Simulation summary

Q: What does r²SCAN+rVV10 with HSE06 band edges give for Fm-3m Rh(111) on P-3m1 TiS2(0001) (remark: this method failed a lab check: a barrier's change between two metals on one substrate)?
A: The electron Schottky barrier is 0.260 eV and the hole Schottky barrier is 0.355 eV.

Task: estimate the r²SCAN+rVV10 result for a ZrS(001)/CaSO4(010) junction (remark: this method failed a lab check: work of separation).
Answer: ideal work of separation (W_sep) 0.385 J/m2